Task: estimate the harmonic transition-state theory on RPBE//rev-vdW-DF2 result for the dissociation of adsorbed HCHO into CH₂* and O* on Ru(0001) bearing 1.3 2,3-dimethyl-1,3-butadiene per nm² (1.59 nm² cell, dmbd: 2,3-dimethylbutadiene) (remark: any barrier to entering the layer is left out).
Answer: log10 γ (reaction probability per gas-phase collision with the surface, no blocking by the layer, 300 °C) -6.7